First-principles data

[LDA] scheelite-type CsTcO4 (space group I41/a, No. 88), (001) surface, film 7.0 angstroms in thickness: electron affinity = 3.78 eV
[r²SCAN] B20 RuGe, point defect Zr_{Ru}, 1/16 substitution (remark: doubtful): net spin moment of the cell = 2 μB, largest spin moment on one atom = 0.352 μB
[r²SCAN] ordered Ta0.8Nb0.2 (space group I4/m, No. 87), neutral point defect v_{Nb}, cell size N_atoms = 25: mean outward shift of the defect site's first shell of neighbours = -0.125 Å, largest shift of a host atom = 0.129 Å
[GGA-PBEsol] Ca2CrTaO6 (space group C2/m, No. 12), neutral point defect v_{Ca}, cell size N_atoms = 40 (remark: not the ground state): net spin moment of the cell = 10 μB, largest spin moment on one atom = 2.064 μB
[r2SCAN+rVV10] Sc2NiGa (space group P4/mmm), (110) surface, 4.5 Å film: surface energy = 1.57 J/m2
[TASK] YAgSe2 (space group P-421m, No. 113), (001) surface, film 4.3 angstroms in thickness: ionization energy = 6.06 eV
[HSE06] Ca2MgPt2 (space group Immm, No. 71): calculated band gap = 0.00 eV
[r2SCAN-L] CaPd2Au4 (space group I4/mmm): energy of formation = -0.43 eV/atom
[mBEEF] Ga2AlN2As (space group Pm, No. 6), neutral point defect Al_{Ga} (site 3 of 4), cell size N_atoms = 24: density of states within about 0.4 eV of the Fermi level = 0.065 states/eV per atom
[r²SCAN] cubic perovskite SrSiO3, point defect La_{Sr}, 1/8 substitution: lattice constant a = 3.694 Å, mean distance from the doped site to its 12 nearest neighbours = 2.594 Å, change in volume per atom = 2.970 %
[HSE06] Fe3GaAl2 (space group P4/mmm, No. 123) (remark: doubtful: the average over energy may be far from the value at the Fermi level itself, and can even change the other way): spin polarisation near the Fermi level = -34.97 %
[r2SCAN-L] Fr2PdAs (space group Amm2, No. 38): density of states within about 0.4 eV of the Fermi level = 0.575 states/eV per atom
[GGA-PBEsol] InGa3BP5 (space group R3m, No. 160), (11-20) surface, film 7.6 angstroms in thickness: electron affinity = 4.29 eV
[HSE06] In5GaP4As2 (space group P-4m2, No. 115), point defect Sb_{P} (next to 4 In), 1/8 substitution (remark: doubtful: it includes the strain energy of another functional's geometry): substitution energy = 0.55 eV
[r²SCAN] CuHgO2 (space group C2/m, No. 12), (010) surface, film 9.0 angstroms in thickness: surface energy = 1.38 J/m2
[r²SCAN] Eu2RuH6 (space group Fm-3m, No. 225), (110) surface, film 7.8 angstroms in thickness: work function = 2.71 eV
[GFN1-xTB (tight binding)] ordered Ge3.5Si2.5C (space group R3m, No. 160): density of states within about 0.4 eV of the Fermi level = 0.105 states/eV per atom
[vdW-DF2] Co3Zn2Ge2, (0001)-cut slab, ~13 Å thick, indexed on the ordered crystal's axes, outermost Zn replaced by Cd: work function = 4.30 eV
[SevenNet-l3i5 (machine-learned potential)] NaAcPb2SeS3 (space group Imm2, No. 44): volume = 27.8 Å³/atom
[TASK] NbMo6 (space group R-3m), (0001) surface, 6.4 Å film: work function = 3.34 eV
[MS1] MgSc2SnO6 (space group R3, No. 146), point defect Ag_{Mg}, 1/4 substitution: net spin moment of the cell = 1 μB, largest spin moment on one atom = 0.449 μB
[GGA-PBEsol] Y2Ru3PtSi4 (space group P-4m2, No. 115), neutral point defect v_{Ru} (site 1 of 3), 30-site supercell, all Δμ = 0 relative to the elemental phases: defect formation energy = 2.34 eV
[AM05] HfTiGe2O8 (space group Imm2), neutral O vacancy (site 2 of 4), 24-atom cell, from the pure elements (remark: doubtful: it includes the strain energy of another functional's geometry): defect formation energy = 3.91 eV
[GGA-PBEsol] InGaAl4As6 (space group Pm, No. 6), point defect Zn_{Al} (site 2 of 4), 1/16 substitution: calculated widest gap near the Fermi level = 0.959 eV, calculated gap between filled and empty levels = 0.000 eV